r2SCAN ΔSCF predicts that a Ga atom (with a share of the trapped electrons; neighbours O at 1.84, 1.85 and 2.01 Å; nearest metal In at 2.68 Å; 1.64 Å from the defect) at an O vacancy (charge 0; the missing O was bonded to 2 In and 1 Ga; nearest metals In at 1.6 Å, Ga at 1.6 Å, In at 2.3 Å, In at 3.2 Å and Ga at 3.5 Å) in amorphous In-Ga-O with In:Ga = 3:1 (remark: not checked against measurements; a learned potential made the glass) has a Ga 2p binding energy relative to the average for gallium in the defect-free film of -0.32 eV.
LAK ΔSCF on r2SCAN geometries predicts that a Ga atom (neighbours O at 1.83, 1.84 and 1.84 Å; H at 1.63 Å; nearest metal Zn at 3.10 Å; 1.63 Å from the defect) at an O vacancy holding one H (charge +1; as H on metal; the missing O was bonded to 2 Ga and 1 Zn; nearest metals Ga at 1.8 Å, Zn at 2.2 Å, Ga at 2.9 Å, Zn at 3.1 Å and Zn at 3.2 Å) in amorphous oxide with a metal composition of In:Ga:Zn = 1:1:2 (remark: not checked against measurements; a learned potential made the glass; includes a lasting rearrangement of the glass; without the cell's charged background, about 0.2 eV higher per unit of positive charge) has a Ga 2p binding energy relative to the average for gallium in the defect-free film of 0.22 eV.
r2SCAN ΔSCF on HSE06 geometries predicts that a Ga atom (bonded to 3 O at 1.86 to 1.98 Å and 1 Zn at 2.39 Å; 1.4 Å from the defect's centre; 0.6 Å into the amorphous InGa3Zn2O8 from the interface) at an O vacancy (charge 0; 0.2 Å into the amorphous InGa3Zn2O8 from the interface) in a stack of a-Al₂O₃/a-InGa₃Zn₂O₈ stack (remark: atoms' shifts narrowly missed their lab check; one small model of the interface) has a gallium 2p binding energy minus its average over the interior of the amorphous InGa₃Zn₂O₈ lacking the defect of -0.71 eV.
r2SCAN ΔSCF on HSE06 geometries predicts that a Ga atom (bonded to 2 N at 1.89 to 1.94 Å and 1 Ga at 2.46 Å; 2.8 Å from the defect's centre; 1.9 Å into the GaN from the interface) at an N vacancy with added 2 H (charge +3; 0.3 Å into the amorphous SiO2 from the interface) in a stack of SiO₂-on-GaN heterostructure with (11̄00) substrate orientation (remark: atoms' shifts narrowly missed their lab check; one small model of the interface; atoms move off their sites; the passivant doesn't stay bonded at the defect; a lower structure may be missing; a final state kept from drawing electrons into an empty level) has a Ga 2p binding energy shift with respect to the same atom without the defect of 0.81 eV.
r2SCAN ΔSCF gives a Ga atom (neighbours O at 1.84, 1.87, 1.87 and 1.92 Å; nearest metal In at 3.17 Å; 2.46 Å from the defect) at interstitial H (charge +1; as a hydroxyl; nearest metals Zn at 2.4 Å, Ga at 2.5 Å, Zn at 2.5 Å, In at 2.9 Å and In at 3.1 Å) in amorphous oxide with a metal composition of In:Ga:Zn = 3:2:1 (remark: not checked against measurements; a learned potential made the glass; without the cell's charged background, about 0.2 eV higher per unit of positive charge) a Ga 2p binding energy relative to the average for gallium in the defect-free film of 0.08 eV.
LAK ΔSCF on r2SCAN geometries gives a Ga atom (with a share of the trapped electrons; neighbours O at 1.85 and 1.95 Å; nearest metal Zn at 2.43 Å; 3.57 Å from the defect) at interstitial H (charge -1; as a hydroxyl; nearest metals Ga at 2.4 Å, Zn at 2.4 Å, Zn at 2.5 Å, Ga at 3.0 Å and Ga at 3.4 Å) in amorphous Ga-Zn oxide (Ga:Zn = 2:1) (remark: not checked against measurements; a learned potential made the glass; metals trap two of the electrons; includes a lasting rearrangement of the glass; without the cell's charged background, about 0.2 eV higher per unit of positive charge) a Ga 2p binding energy relative to the average for gallium in the defect-free film of -0.46 eV.
LAK ΔSCF on r2SCAN geometries predicts that the metal atom (of those within 4 Å) whose 1s level changes most at interstitial H (charge +1) in amorphous Ga-Zn-O with Ga:Zn = 5:1 (remark: not checked against measurements; a learned potential made the glass; without the cell's charged background, about 0.2 eV higher per unit of positive charge; some sites include a lasting rearrangement of the glass) has an avg. ΔBE(Ga 2p) (22 Ga sites, vs. mean Ga BE of the defect-free film) of 0.32 eV, a min. ΔBE(Ga 2p) (22 Ga sites, vs. mean Ga BE of the defect-free film) of -0.25 eV, a highest gallium 2p binding-energy shift among the 22 sites occupied by gallium, with that element's mean in the defect-free film taken as zero of 0.70 eV, an average Ga 2p chemical shift for gallium bonded to 4 O (16 sites, relative to the mean gallium binding energy in the defect-free film) of 0.37 eV, an average Ga 2p chemical shift for gallium bonded to 5 O (5 sites, relative to the mean gallium binding energy in the defect-free film) of 0.19 eV and an avg. ΔBE(Zn 2p) (11 Zn sites, vs. mean Zn BE of the defect-free film) of 0.23 eV.
r2SCAN ΔSCF gives Cu on Ga's site next to Ga on As's site in zinc-blende GaAs (F-43m) (charge -2, atom: Ga with 3 Ga at 2.40 Å and 1 Cu at 2.66 Å, part of the defect) (remark: such values missed their lab check, which had only other elements; one k-point can split like atoms by about 0.3 eV) a Ga 2p core-level shift relative to the perfect crystal of -1.45 eV, an initial-state contribution to the Ga 2p core-level shift relative to the perfect crystal of -1.16 eV and a final-state contribution to the Ga 2p core-level shift relative to the perfect crystal of -0.29 eV.
r2SCAN ΔSCF predicts that a Ga atom (with a share of the trapped electrons; neighbours O at 1.84, 1.92 and 1.93 Å; nearest metal In at 2.75 Å; 1.98 Å from the defect) at an O vacancy (charge 0; the missing O was bonded to 1 In, 1 Ga and 1 Zn; nearest metals In at 1.8 Å, Ga at 2.0 Å, Zn at 2.2 Å, In at 3.3 Å and In at 3.5 Å) in amorphous oxide with a metal composition of In:Ga:Zn = 2:3:1 (remark: not checked against measurements; a learned potential made the glass; includes a lasting rearrangement of the glass) has a Ga 2p binding energy relative to the average for gallium in the defect-free film of -0.13 eV.
LAK ΔSCF on r2SCAN geometries predicts that a Ga atom (neighbours O at 1.91, 1.91, 1.92 and 1.99 Å; H at 1.64 Å; nearest metal Ga at 2.75 Å; 1.64 Å from the defect) at an O vacancy with one H 2.6 Å away (charge -1; as H on metal; the missing O was bonded to 4 Ga; the metals nearest to the vacant site are Ga at 1.5 Å, Ga at 1.8 Å, Ga at 2.3 Å, Ga at 2.3 Å and Ga at 3.3 Å) in amorphous-phase Ga₂O₃ (remark: not checked against measurements; a learned potential made the glass; metals trap two of the electrons; without the cell's charged background, about 0.2 eV higher per unit of positive charge) has a Ga 2p binding energy relative to the average for gallium in the defect-free film of -0.28 eV.
LAK ΔSCF on r2SCAN geometries gives a Ga atom (neighbours O at 1.82, 1.91, 1.91, 1.95 and 1.96 Å; nearest metal Ga at 2.87 Å) in amorphous In-Ga oxide (In:Ga = 1:5) (defect-free, quenched sample 5) (remark: not checked against measurements; a learned potential made the glass) a Ga 2p binding energy relative to the average for gallium in the defect-free film of -0.41 eV.
PBEsol ΔSCF on HSE06 geometries predicts that a Ga atom (bonded to 4 O at 1.80 to 1.89 Å; 1.2 Å from the defect's centre; 0.8 Å into the amorphous InGaZnO4 from the interface) at an O vacancy with added 2 H (charge +4; 1.9 Å into the amorphous InGaZnO4 from the interface) in a stack of a-Al₂O₃/a-InGaZnO₄ stack (remark: atoms' shifts narrowly missed their lab check; one small model of the interface; includes a wider rearrangement of the stack; atoms move off their sites; the passivant doesn't stay bonded at the defect) has a gallium 2p binding energy minus its average over the interior of the amorphous InGaZnO₄ lacking the defect of 1.65 eV, a Ga 2p core-level shift in the initial-state approximation, relative to the average for atoms inside the amorphous InGaZnO₄ in the absence of the defect of 1.43 eV and a Ga 2p binding energy shift arising from final-state effects, relative to the average line inside the amorphous InGaZnO₄ in the absence of the defect of 0.22 eV.